Relaxed structures from a DFT study of HfCp(NMe2)3 adsorbed on GaN(0001), with NH2 on three in four of the top Ga atoms and NH3 on the rest

They can include metastable forms and reference structures, such as a clean host or a free molecule. Learned potentials proposed many of the starting structures, and made any amorphous part.

A slab (C11Ga48H59HfN63), relaxed in r2SCAN+rVV10 with the first 57 atoms held:
182
Lattice="11.0056 0 0 -5.5028 9.5311 0 0 0 36" pbc="T T F"
H 1.828 0.011 5
H -0.904 1.588 5
H 1.828 3.165 5
H 7.331 3.188 5
H 4.598 4.766 5
H 7.33 6.342 5
H 1.827 6.365 5
H -0.904 7.942 5
H 1.828 9.52 5
N 7.339 0.003 6.02
N 4.586 1.588 5.954
N 10.085 1.588 6.02
N 1.836 3.18 6.02
N 7.339 3.174 6.02
N -0.917 4.766 5.954
N 4.582 4.766 6.02
N -3.667 6.357 6.02
N 1.836 6.351 6.02
N -0.921 7.942 6.02
N 4.586 7.943 5.954
N -3.667 9.528 6.02
Ga 3.708 0.068 6.603
Ga 0.917 1.588 6.64
Ga 6.341 1.589 6.604
Ga 3.708 3.109 6.603
Ga -1.795 3.245 6.604
Ga 0.839 4.766 6.603
Ga 6.42 4.766 6.64
Ga -1.795 6.286 6.603
Ga 3.708 6.422 6.603
Ga 0.917 7.943 6.64
Ga 6.342 7.943 6.603
Ga 3.708 9.463 6.604
N 3.668 0 8.56
N 9.171 0 8.56
N 0.917 1.589 8.56
N 6.42 1.589 8.56
N -1.834 3.177 8.56
N 3.668 3.177 8.56
N 0.917 4.766 8.56
N 6.42 4.766 8.56
N -1.834 6.354 8.56
N 3.668 6.354 8.56
N -4.586 7.943 8.56
N 0.917 7.943 8.56
Ga 1.834 0 9.198
Ga 7.337 0 9.198
Ga -0.917 1.589 9.198
Ga 4.586 1.589 9.198
Ga 1.834 3.177 9.198
Ga 7.337 3.177 9.198
Ga -0.917 4.766 9.198
Ga 4.586 4.766 9.198
Ga -3.668 6.354 9.198
Ga 1.834 6.354 9.198
Ga -0.917 7.943 9.198
Ga 4.586 7.943 9.198
N 1.836 0.003 11.145
N -0.911 1.585 11.137
N 4.586 1.586 11.146
N 1.831 3.172 11.137
N 7.337 3.182 11.137
N -0.919 4.766 11.146
N 4.592 4.764 11.136
N 1.832 6.36 11.137
N 7.335 6.354 11.144
N -0.915 7.94 11.144
N 4.588 7.944 11.147
N 1.83 9.527 11.137
Ga 9.165 0.004 11.782
Ga 0.917 1.587 11.804
Ga 6.427 1.591 11.78
Ga 3.665 3.181 11.777
Ga 9.173 3.168 11.78
Ga 0.923 4.766 11.777
Ga 6.421 4.766 11.801
Ga 3.667 6.349 11.775
Ga -1.838 6.356 11.792
Ga -4.58 7.946 11.793
Ga 0.916 7.944 11.805
Ga -1.832 9.525 11.793
N 9.157 0.004 13.724
N 0.918 1.586 13.744
N 6.431 1.596 13.72
N 3.663 3.183 13.716
N 9.177 3.161 13.72
N 0.927 4.767 13.715
N 6.422 4.766 13.739
N 3.666 6.345 13.713
N -1.843 6.351 13.744
N 0.913 7.944 13.745
N -4.581 7.952 13.748
N -1.824 9.523 13.747
Ga 4.593 1.601 14.288
Ga -0.91 4.754 14.286
Ga 4.573 7.94 14.284
Ga 1.846 0.014 14.405
Ga 7.324 0.001 14.4
Ga 10.094 1.575 14.4
Ga 1.833 3.179 14.393
Ga 7.347 3.186 14.387
Ga 4.586 4.761 14.39
Ga 1.838 6.356 14.388
Ga 7.324 6.352 14.406
Ga -0.912 7.926 14.413
N 7.187 0.076 16.316
N 1.985 0.171 16.306
N 10.097 1.422 16.317
N 4.638 1.691 16.282
N 1.74 3.203 16.306
N 7.472 3.241 16.299
N -0.859 4.66 16.273
N 4.631 4.685 16.305
N 1.907 6.432 16.301
N 7.132 6.372 16.307
N -0.85 7.733 16.316
N 4.462 7.941 16.275
H 4.686 2.692 16.55
H -0.005 4.127 16.53
H 3.567 7.479 16.534
H 5.475 1.176 16.6
H 3.776 1.276 16.648
H 1.848 2.227 16.593
H -1.709 4.178 16.605
H 5.428 5.282 16.552
H 1.004 6.824 16.582
H 4.487 8.925 16.59
H 8.057 0.435 16.702
H -0.075 1.871 16.685
H 9.342 1.991 16.695
H 7.317 2.301 16.655
H 2.564 3.651 16.698
H 6.68 3.763 16.664
H 3.835 5.181 16.697
H 1.885 5.493 16.688
H -0.796 5.602 16.665
H -3.664 7.267 16.732
H 5.245 7.406 16.657
H -1.733 7.463 16.732
H 1.639 8.661 16.685
H -2.882 9.027 16.714
H 1.109 0.118 16.815
H 7.64 5.667 16.83
H -0.486 8.522 16.839
H -4.604 8.227 18.525
H 0.211 3.331 18.616
H 0.572 5.659 18.592
H 5.822 4.453 18.682
H 7.78 2.649 18.888
H 5.705 6.701 19.084
H -2.327 8.839 19.159
C 6.31 7.553 19.391
H -1.046 2.608 19.636
C -0.31 3.409 19.581
C 6.275 4.114 19.603
C 0.074 5.749 19.567
H -0.369 6.747 19.61
C 7.295 3.144 19.716
N -0.925 4.709 19.754
N -3.395 7.143 19.878
C -2.583 8.33 20.103
H 5.752 8.117 20.156
H 0.862 5.7 20.336
H 0.451 3.221 20.357
Hf -2.701 5.322 20.574
H -1.655 8.087 20.623
H -3.12 9.065 20.723
C 5.939 4.548 20.91
C 7.595 2.978 21.088
H 5.199 5.294 21.161
H 8.347 2.323 21.503
C 6.752 3.843 21.829
H -0.211 4.789 22.373
N -1.94 5.972 22.356
H -3.591 7.222 22.71
H 6.743 3.956 22.903
C -0.802 5.411 23.048
C -2.732 6.802 23.24
H -0.147 6.201 23.446
H -2.141 7.643 23.634
H -1.104 4.787 23.905
H -3.111 6.24 24.109

A slab (C11Ga48H59HfN63), relaxed in r2SCAN+rVV10 with the first 57 atoms held:
182
Lattice="11.0056 0 0 -5.5028 9.5311 0 0 0 36" pbc="T T F"
H 1.828 0.011 5
H -0.904 1.588 5
H 1.828 3.165 5
H 7.331 3.188 5
H 4.598 4.766 5
H 7.33 6.342 5
H 1.827 6.365 5
H -0.904 7.942 5
H 1.828 9.52 5
N 7.339 0.003 6.02
N 4.586 1.588 5.954
N 10.085 1.588 6.02
N 1.836 3.18 6.02
N 7.339 3.174 6.02
N -0.917 4.766 5.954
N 4.582 4.766 6.02
N -3.667 6.357 6.02
N 1.836 6.351 6.02
N -0.921 7.942 6.02
N 4.586 7.943 5.954
N -3.667 9.528 6.02
Ga 3.708 0.068 6.603
Ga 0.917 1.588 6.64
Ga 6.341 1.589 6.604
Ga 3.708 3.109 6.603
Ga -1.795 3.245 6.604
Ga 0.839 4.766 6.603
Ga 6.42 4.766 6.64
Ga -1.795 6.286 6.603
Ga 3.708 6.422 6.603
Ga 0.917 7.943 6.64
Ga 6.342 7.943 6.603
Ga 3.708 9.463 6.604
N 3.668 0 8.56
N 9.171 0 8.56
N 0.917 1.589 8.56
N 6.42 1.589 8.56
N -1.834 3.177 8.56
N 3.668 3.177 8.56
N 0.917 4.766 8.56
N 6.42 4.766 8.56
N -1.834 6.354 8.56
N 3.668 6.354 8.56
N -4.586 7.943 8.56
N 0.917 7.943 8.56
Ga 1.834 0 9.198
Ga 7.337 0 9.198
Ga -0.917 1.589 9.198
Ga 4.586 1.589 9.198
Ga 1.834 3.177 9.198
Ga 7.337 3.177 9.198
Ga -0.917 4.766 9.198
Ga 4.586 4.766 9.198
Ga -3.668 6.354 9.198
Ga 1.834 6.354 9.198
Ga -0.917 7.943 9.198
Ga 4.586 7.943 9.198
N 1.835 0.003 11.144
N -0.913 1.586 11.137
N 4.586 1.588 11.145
N 1.83 3.172 11.136
N 7.337 3.184 11.138
N -0.92 4.767 11.147
N 4.592 4.766 11.137
N 1.832 6.361 11.137
N 7.333 6.353 11.144
N -0.915 7.94 11.143
N 4.586 7.944 11.146
N 1.829 9.528 11.138
Ga 9.165 0.005 11.782
Ga 0.916 1.588 11.802
Ga 6.427 1.593 11.781
Ga 3.664 3.183 11.776
Ga 9.171 3.169 11.782
Ga 0.922 4.767 11.776
Ga 6.421 4.766 11.806
Ga 3.666 6.349 11.778
Ga -1.84 6.358 11.792
Ga -4.582 7.945 11.791
Ga 0.916 7.944 11.805
Ga -1.832 9.526 11.788
N 9.157 0.006 13.725
N 0.916 1.586 13.74
N 6.431 1.6 13.722
N 3.662 3.187 13.714
N 9.175 3.163 13.724
N 0.926 4.768 13.714
N 6.421 4.767 13.746
N 3.665 6.346 13.718
N -1.847 6.356 13.745
N 0.914 7.944 13.744
N -4.585 7.951 13.743
N -1.823 9.525 13.739
Ga 4.589 1.602 14.282
Ga -0.911 4.761 14.281
Ga 4.572 7.942 14.287
Ga 1.847 0.011 14.395
Ga 7.324 0.004 14.394
Ga -0.911 1.577 14.401
Ga 1.831 3.179 14.389
Ga 7.345 3.188 14.398
Ga 4.585 4.762 14.396
Ga 1.836 6.356 14.392
Ga 7.32 6.356 14.412
Ga -0.912 7.93 14.412
N 7.183 0.071 16.309
N 1.972 0.165 16.289
N 10.107 1.416 16.317
N 4.642 1.69 16.275
N 1.729 3.19 16.302
N 7.475 3.267 16.314
N -0.87 4.654 16.266
N 4.612 4.667 16.311
N 1.878 6.418 16.309
N 7.123 6.395 16.315
N -0.84 7.75 16.313
N 4.47 7.935 16.282
H 4.681 2.693 16.542
H -0.021 4.111 16.516
H 3.58 7.475 16.548
H 5.489 1.18 16.575
H 3.79 1.264 16.649
H 1.843 2.209 16.574
H -1.73 4.164 16.566
H 5.403 5.25 16.597
H 0.963 6.807 16.564
H 4.498 8.918 16.598
H 8.049 0.423 16.711
H -0.072 1.883 16.683
H 9.342 1.956 16.712
H 7.365 2.332 16.701
H 2.549 3.638 16.703
H 6.671 3.768 16.684
H 3.809 5.157 16.698
H 1.839 5.473 16.684
H -0.809 5.582 16.691
H -3.634 7.289 16.719
H 5.26 7.397 16.651
H -1.715 7.482 16.747
H 1.629 8.65 16.661
H -2.888 9.051 16.734
H 1.09 0.125 16.785
H 7.625 5.677 16.828
H -0.485 8.547 16.829
H 0.013 3.934 18.645
H 2.442 0.955 18.678
H 1.756 7.363 18.674
H -4.317 8.502 18.674
H 6.113 0.241 18.775
H -2.389 4.268 18.858
H 1.12 5.203 19.166
H 4.003 1.059 19.504
C 0.23 4.643 19.453
H -3.771 7.064 19.535
C 3.008 0.617 19.557
C 1.416 7.864 19.571
C -3.777 8.155 19.569
N -2.43 8.7 19.624
C 0.803 9.134 19.626
N -0.895 5.522 19.717
C -2.107 4.72 19.821
H -2.951 5.314 20.18
H 0.478 4.033 20.338
H 2.499 1.042 20.439
Hf -0.963 7.465 20.403
H -4.38 8.46 20.439
H -1.974 3.893 20.536
C 1.493 7.36 20.893
C 0.498 9.417 20.98
H 1.897 6.402 21.186
H 5.513 0.775 21.352
C 0.93 8.322 21.765
N -1.911 7.069 22.17
H -2.878 8.929 22.293
H -1.014 5.191 22.438
H 0.832 8.23 22.836
C -2.611 8.083 22.93
C -1.556 5.947 23.011
H -2.45 5.469 23.439
H -3.538 7.685 23.369
H -2.002 8.468 23.765
H -0.919 6.249 23.86

A slab (C11Ga48H59HfN63), relaxed in r2SCAN+rVV10 with the first 57 atoms held:
182
Lattice="11.0056 0 0 -5.5028 9.5311 0 0 0 36" pbc="T T F"
H 1.828 0.011 5
H -0.904 1.588 5
H 1.828 3.165 5
H 7.331 3.188 5
H 4.598 4.766 5
H 7.33 6.342 5
H 1.827 6.365 5
H -0.904 7.942 5
H 1.828 9.52 5
N 7.339 0.003 6.02
N 4.586 1.588 5.954
N 10.085 1.588 6.02
N 1.836 3.18 6.02
N 7.339 3.174 6.02
N -0.917 4.766 5.954
N 4.582 4.766 6.02
N -3.667 6.357 6.02
N 1.836 6.351 6.02
N -0.921 7.942 6.02
N 4.586 7.943 5.954
N -3.667 9.528 6.02
Ga 3.708 0.068 6.603
Ga 0.917 1.588 6.64
Ga 6.341 1.589 6.604
Ga 3.708 3.109 6.603
Ga -1.795 3.245 6.604
Ga 0.839 4.766 6.603
Ga 6.42 4.766 6.64
Ga -1.795 6.286 6.603
Ga 3.708 6.422 6.603
Ga 0.917 7.943 6.64
Ga 6.342 7.943 6.603
Ga 3.708 9.463 6.604
N 3.668 0 8.56
N 9.171 0 8.56
N 0.917 1.589 8.56
N 6.42 1.589 8.56
N -1.834 3.177 8.56
N 3.668 3.177 8.56
N 0.917 4.766 8.56
N 6.42 4.766 8.56
N -1.834 6.354 8.56
N 3.668 6.354 8.56
N -4.586 7.943 8.56
N 0.917 7.943 8.56
Ga 1.834 0 9.198
Ga 7.337 0 9.198
Ga -0.917 1.589 9.198
Ga 4.586 1.589 9.198
Ga 1.834 3.177 9.198
Ga 7.337 3.177 9.198
Ga -0.917 4.766 9.198
Ga 4.586 4.766 9.198
Ga -3.668 6.354 9.198
Ga 1.834 6.354 9.198
Ga -0.917 7.943 9.198
Ga 4.586 7.943 9.198
N 1.835 0.003 11.145
N -0.911 1.586 11.137
N 4.586 1.587 11.146
N 1.831 3.172 11.137
N 7.337 3.184 11.137
N -0.919 4.768 11.146
N 4.593 4.765 11.136
N 1.832 6.36 11.136
N 7.334 6.354 11.145
N -0.916 7.941 11.145
N 4.589 7.944 11.146
N 1.83 9.528 11.137
Ga 9.165 0.004 11.78
Ga 0.917 1.587 11.804
Ga 6.427 1.593 11.78
Ga 3.665 3.183 11.777
Ga 9.172 3.17 11.779
Ga 0.923 4.767 11.777
Ga 6.422 4.767 11.805
Ga 3.667 6.349 11.776
Ga -1.84 6.356 11.793
Ga -4.58 7.946 11.794
Ga 0.916 7.944 11.802
Ga -1.834 9.527 11.792
N 9.157 0.004 13.72
N 0.917 1.587 13.745
N 6.431 1.598 13.72
N 3.663 3.186 13.716
N 9.176 3.162 13.718
N 0.926 4.767 13.716
N 6.423 4.768 13.744
N 3.666 6.345 13.713
N -1.845 6.351 13.747
N 0.915 7.943 13.74
N -4.582 7.953 13.749
N -1.827 9.527 13.746
Ga 4.592 1.603 14.286
Ga -0.91 4.754 14.288
Ga 4.572 7.941 14.285
Ga 1.844 0.014 14.41
Ga 7.323 0.001 14.394
Ga 10.091 1.576 14.393
Ga 1.832 3.181 14.393
Ga 7.348 3.185 14.393
Ga 4.587 4.764 14.394
Ga 1.839 6.356 14.389
Ga 7.322 6.354 14.413
Ga -0.91 7.93 14.403
N 7.179 0.074 16.306
N 1.986 0.169 16.313
N 10.098 1.421 16.308
N 4.659 1.701 16.277
N 1.749 3.192 16.31
N 7.497 3.293 16.299
N -0.863 4.658 16.277
N 4.619 4.675 16.307
N 1.905 6.435 16.301
N 7.126 6.41 16.318
N -0.848 7.745 16.303
N 4.462 7.943 16.278
H 4.709 2.705 16.538
H -0.02 4.118 16.545
H 3.569 7.478 16.538
H 5.504 1.185 16.578
H 1.87 2.21 16.575
H -1.732 4.187 16.589
H 5.413 5.255 16.59
H 1.004 6.833 16.576
H 4.483 8.929 16.585
H 8.03 0.47 16.696
H 3.807 1.289 16.665
H -0.054 1.842 16.662
H 9.367 2.007 16.704
H 7.399 2.381 16.733
H 2.581 3.638 16.689
H 6.709 3.815 16.668
H 3.821 5.168 16.7
H 1.875 5.5 16.698
H -0.794 5.6 16.665
H -3.66 7.32 16.704
H 5.249 7.41 16.657
H -1.736 7.48 16.711
H 1.663 8.661 16.681
H -2.837 9.064 16.712
H 1.128 0.085 16.847
H 7.636 5.712 16.85
H -0.481 8.534 16.824
H -0.066 6.529 18.499
H 0.724 2.845 18.617
H 6.598 1.361 18.69
H 6.015 3.689 18.687
H 9.934 0.891 18.916
H 0.742 5.044 19.016
H -2.333 7.015 19.251
C 0.111 5.864 19.357
C 0.354 2.465 19.559
C -0.588 1.425 19.721
C 6.999 1.502 19.705
C 6.495 3.817 19.668
H 6.891 4.835 19.701
H 7.758 0.737 19.868
N 7.538 2.83 19.891
N -1.137 5.387 19.919
H 0.685 6.455 20.09
C -1.998 6.53 20.183
H 6.169 1.305 20.403
H 5.699 3.744 20.427
Hf -1.699 3.535 20.642
C 0.728 2.919 20.849
H -2.882 6.241 20.754
H -1.469 7.298 20.768
C 10.201 1.24 21.107
H 1.426 3.716 21.063
H 9.521 0.532 21.559
C 0.015 2.16 21.806
H 6.875 2.942 22.525
N 8.587 4.146 22.454
H -0.793 5.443 22.747
H 0.073 2.272 22.879
C 7.477 3.571 23.182
C -1.624 5.005 23.306
H 6.825 4.354 23.598
H -2.224 5.833 23.712
H 7.814 2.954 24.031
H -1.202 4.461 24.168

A slab (C11Ga48H59HfN63), relaxed in r2SCAN+rVV10 with the first 57 atoms held:
182
Lattice="11.0056 0 0 -5.5028 9.5311 0 0 0 36" pbc="T T F"
H 1.828 0.011 5
H -0.904 1.588 5
H 1.828 3.165 5
H 7.331 3.188 5
H 4.598 4.766 5
H 7.33 6.342 5
H 1.827 6.365 5
H -0.904 7.942 5
H 1.828 9.52 5
N 7.339 0.003 6.02
N 4.586 1.588 5.954
N 10.085 1.588 6.02
N 1.836 3.18 6.02
N 7.339 3.174 6.02
N -0.917 4.766 5.954
N 4.582 4.766 6.02
N -3.667 6.357 6.02
N 1.836 6.351 6.02
N -0.921 7.942 6.02
N 4.586 7.943 5.954
N -3.667 9.528 6.02
Ga 3.708 0.068 6.603
Ga 0.917 1.588 6.64
Ga 6.341 1.589 6.604
Ga 3.708 3.109 6.603
Ga -1.795 3.245 6.604
Ga 0.839 4.766 6.603
Ga 6.42 4.766 6.64
Ga -1.795 6.286 6.603
Ga 3.708 6.422 6.603
Ga 0.917 7.943 6.64
Ga 6.342 7.943 6.603
Ga 3.708 9.463 6.604
N 3.668 0 8.56
N 9.171 0 8.56
N 0.917 1.589 8.56
N 6.42 1.589 8.56
N -1.834 3.177 8.56
N 3.668 3.177 8.56
N 0.917 4.766 8.56
N 6.42 4.766 8.56
N -1.834 6.354 8.56
N 3.668 6.354 8.56
N -4.586 7.943 8.56
N 0.917 7.943 8.56
Ga 1.834 0 9.198
Ga 7.337 0 9.198
Ga -0.917 1.589 9.198
Ga 4.586 1.589 9.198
Ga 1.834 3.177 9.198
Ga 7.337 3.177 9.198
Ga -0.917 4.766 9.198
Ga 4.586 4.766 9.198
Ga -3.668 6.354 9.198
Ga 1.834 6.354 9.198
Ga -0.917 7.943 9.198
Ga 4.586 7.943 9.198
N 1.836 0.004 11.145
N -0.912 1.586 11.137
N 4.585 1.587 11.146
N 1.83 3.172 11.137
N 7.337 3.184 11.137
N -0.919 4.766 11.146
N 4.591 4.765 11.136
N 1.833 6.36 11.136
N 7.333 6.354 11.145
N -0.915 7.941 11.143
N 4.587 7.944 11.146
N 1.83 9.529 11.138
Ga 9.166 0.004 11.782
Ga 0.916 1.588 11.805
Ga 6.426 1.594 11.78
Ga 3.665 3.183 11.778
Ga 9.171 3.168 11.782
Ga 0.924 4.767 11.776
Ga 6.42 4.765 11.803
Ga 3.667 6.349 11.778
Ga -1.838 6.357 11.787
Ga -4.582 7.947 11.791
Ga 0.916 7.943 11.802
Ga -1.833 9.527 11.793
N 9.159 0.004 13.723
N 0.916 1.586 13.745
N 6.43 1.603 13.72
N 3.662 3.186 13.717
N 9.174 3.161 13.724
N 0.928 4.769 13.714
N 6.42 4.766 13.742
N 3.666 6.346 13.717
N -1.842 6.352 13.739
N 0.915 7.943 13.739
N -4.584 7.956 13.745
N -1.825 9.525 13.748
Ga 4.592 1.604 14.29
Ga -0.909 4.755 14.279
Ga 4.572 7.941 14.293
Ga 1.845 0.015 14.406
Ga 7.322 0.005 14.387
Ga 10.092 1.575 14.403
Ga 1.831 3.18 14.391
Ga 7.346 3.189 14.401
Ga 4.583 4.764 14.399
Ga 1.839 6.356 14.393
Ga 7.322 6.355 14.393
Ga -0.909 7.927 14.404
N 7.172 0.074 16.296
N 1.979 0.173 16.309
N 10.097 1.423 16.323
N 4.646 1.703 16.282
N 1.725 3.196 16.301
N 7.483 3.28 16.316
N -0.857 4.662 16.268
N 4.634 4.669 16.311
N 7.138 6.397 16.292
N 1.894 6.471 16.302
N -0.845 7.741 16.313
N 4.455 7.945 16.283
H 4.698 2.708 16.542
H -0.009 4.118 16.522
H 3.553 7.494 16.542
H 5.483 1.184 16.595
H 1.853 2.223 16.588
H -1.721 4.187 16.582
H 5.426 5.257 16.581
H 0.972 6.827 16.57
H 1.69 8.651 16.646
H 4.485 8.93 16.594
H 8.019 0.482 16.682
H 3.786 1.296 16.658
H -0.072 1.872 16.684
H 9.346 1.995 16.702
H 7.365 2.353 16.716
H 2.528 3.67 16.705
H 6.684 3.792 16.682
H 3.842 5.136 16.744
H -0.783 5.606 16.652
H 1.935 5.559 16.748
H -3.662 7.308 16.683
H 5.222 7.405 16.686
H -1.745 7.503 16.712
H -2.867 9.055 16.723
H 1.108 0.105 16.824
H 7.67 5.705 16.808
H -0.486 8.553 16.805
H 0.873 4.332 18.522
H -4.548 8.038 18.568
H 6.296 5.665 18.684
H 0.978 8.06 18.659
H 3.247 9.476 18.793
H 0.438 5.962 19.059
H 2.906 3.268 19.338
C 0.843 5.006 19.39
C 5.955 8.125 19.545
C 1.478 8.368 19.564
C 2.674 9.114 19.634
H 5.409 9.068 19.555
C 5.833 5.758 19.675
H 5.187 4.887 19.809
N 5.084 7.001 19.793
N 2.16 5.155 19.977
H 0.132 4.564 20.108
C 2.696 3.831 20.261
H -4.247 8.191 20.297
H 6.636 5.696 20.427
Hf 3.21 6.813 20.608
H 1.978 3.235 20.846
H 3.616 3.892 20.845
C 1.064 8.076 20.888
C 3.005 9.284 21
H 0.192 7.504 21.168
H 9.376 0.266 21.386
C 2.006 8.648 21.776
N 3.797 6.101 22.431
H 5.732 6.905 22.433
H 1.926 5.223 22.802
H 1.977 8.595 22.854
C 5.018 6.451 23.122
C 2.844 5.488 23.332
H 5.492 5.564 23.57
H 3.25 4.567 23.777
H 4.839 7.164 23.944
H 2.573 6.155 24.168

A slab (C11Ga48H59HfN63), relaxed in r2SCAN+rVV10 with the first 57 atoms held:
182
Lattice="11.0056 0 0 -5.5028 9.5311 0 0 0 36" pbc="T T F"
H 1.828 0.011 5
H -0.904 1.588 5
H 1.828 3.165 5
H 7.331 3.188 5
H 4.598 4.766 5
H 7.33 6.342 5
H 1.827 6.365 5
H -0.904 7.942 5
H 1.828 9.52 5
N 7.339 0.003 6.02
N 4.586 1.588 5.954
N 10.085 1.588 6.02
N 1.836 3.18 6.02
N 7.339 3.174 6.02
N -0.917 4.766 5.954
N 4.582 4.766 6.02
N -3.667 6.357 6.02
N 1.836 6.351 6.02
N -0.921 7.942 6.02
N 4.586 7.943 5.954
N -3.667 9.528 6.02
Ga 3.708 0.068 6.603
Ga 0.917 1.588 6.64
Ga 6.341 1.589 6.604
Ga 3.708 3.109 6.603
Ga -1.795 3.245 6.604
Ga 0.839 4.766 6.603
Ga 6.42 4.766 6.64
Ga -1.795 6.286 6.603
Ga 3.708 6.422 6.603
Ga 0.917 7.943 6.64
Ga 6.342 7.943 6.603
Ga 3.708 9.463 6.604
N 3.668 0 8.56
N 9.171 0 8.56
N 0.917 1.589 8.56
N 6.42 1.589 8.56
N -1.834 3.177 8.56
N 3.668 3.177 8.56
N 0.917 4.766 8.56
N 6.42 4.766 8.56
N -1.834 6.354 8.56
N 3.668 6.354 8.56
N -4.586 7.943 8.56
N 0.917 7.943 8.56
Ga 1.834 0 9.198
Ga 7.337 0 9.198
Ga -0.917 1.589 9.198
Ga 4.586 1.589 9.198
Ga 1.834 3.177 9.198
Ga 7.337 3.177 9.198
Ga -0.917 4.766 9.198
Ga 4.586 4.766 9.198
Ga -3.668 6.354 9.198
Ga 1.834 6.354 9.198
Ga -0.917 7.943 9.198
Ga 4.586 7.943 9.198
N 1.836 0.003 11.143
N -0.913 1.586 11.137
N 4.587 1.587 11.146
N 1.831 3.173 11.136
N 7.337 3.182 11.138
N -0.919 4.766 11.147
N 4.593 4.764 11.136
N 1.831 6.36 11.137
N 7.335 6.353 11.144
N -0.915 7.94 11.144
N 4.587 7.943 11.145
N 1.828 9.528 11.137
Ga 9.164 0.003 11.78
Ga 0.916 1.589 11.799
Ga 6.427 1.592 11.783
Ga 3.666 3.182 11.777
Ga 9.172 3.17 11.783
Ga 0.923 4.767 11.779
Ga 6.421 4.765 11.804
Ga 3.666 6.348 11.777
Ga -1.838 6.356 11.793
Ga -4.582 7.945 11.787
Ga 0.916 7.944 11.806
Ga -1.832 9.525 11.791
N 9.155 0.002 13.72
N 0.915 1.588 13.736
N 6.432 1.598 13.725
N 3.664 3.184 13.716
N 9.176 3.164 13.725
N 0.927 4.768 13.718
N 6.423 4.765 13.744
N 3.666 6.343 13.714
N -1.843 6.351 13.748
N 0.913 7.944 13.746
N -4.585 7.952 13.739
N -1.825 9.523 13.745
Ga 4.592 1.6 14.287
Ga -0.908 4.756 14.293
Ga 4.572 7.94 14.283
Ga 1.84 0.015 14.392
Ga 7.324 0.001 14.401
Ga 10.092 1.573 14.392
Ga 1.832 3.178 14.389
Ga 7.348 3.186 14.399
Ga 4.586 4.762 14.395
Ga 1.838 6.357 14.394
Ga 7.321 6.355 14.4
Ga -0.912 7.927 14.416
N 7.195 0.07 16.318
N 1.987 0.158 16.289
N 10.107 1.404 16.304
N 4.645 1.692 16.28
N 1.74 3.187 16.302
N 7.468 3.265 16.317
N -0.845 4.656 16.283
N 4.634 4.665 16.308
N 1.918 6.435 16.305
N 7.136 6.402 16.306
N -0.821 7.748 16.316
N 4.481 7.934 16.275
H 4.692 2.695 16.544
H 0.002 4.108 16.535
H 3.592 7.466 16.542
H 5.482 1.176 16.597
H 1.85 2.208 16.58
H -1.702 4.186 16.613
H 5.423 5.25 16.592
H 1.014 6.818 16.597
H 5.277 7.4 16.634
H 4.503 8.919 16.586
H 8.06 0.447 16.698
H 3.786 1.279 16.653
H -0.049 1.833 16.66
H 9.37 1.976 16.708
H 7.364 2.325 16.693
H 2.562 3.635 16.698
H 6.64 3.745 16.663
H 3.835 5.141 16.718
H 1.91 5.499 16.697
H -0.765 5.592 16.686
H -3.573 7.292 16.688
H 1.677 8.651 16.679
H -2.83 9.046 16.665
H 1.132 0.054 16.824
H 7.642 5.672 16.799
H -1.673 7.479 16.79
H -0.415 8.525 16.825
H -0.313 2.865 18.589
H 1.123 4.667 18.569
H -2.003 9.365 18.584
H 6.568 6.502 18.816
H 7.371 3.966 18.894
H -3.396 8.467 19.207
H 0.257 8.758 19.275
C 0.764 5.015 19.548
C -2.428 8.888 19.48
H 9.272 2.806 19.646
C -0.703 3.153 19.575
H 0.85 6.104 19.558
C 6.796 5.949 19.715
N -0.606 4.581 19.782
C 7.205 4.599 19.755
N -1.536 7.885 20.016
H 2.897 0.172 20.201
C -0.229 8.491 20.228
H -0.107 2.595 20.317
H 1.456 4.614 20.306
Hf -1.836 5.952 20.672
H 0.435 7.82 20.776
H -0.317 9.418 20.816
C 6.73 6.43 21.046
C 7.396 4.241 21.111
H 6.457 7.431 21.348
H 7.725 3.28 21.477
C 7.096 5.372 21.911
H 0.116 4.219 22.382
N -0.835 6.085 22.448
H -1.659 7.969 22.875
H 7.15 5.419 22.988
C -0.09 5.024 23.089
C -1.103 7.168 23.37
H 0.873 5.39 23.478
H -0.169 7.603 23.758
H -0.636 4.594 23.945
H -1.689 6.837 24.243
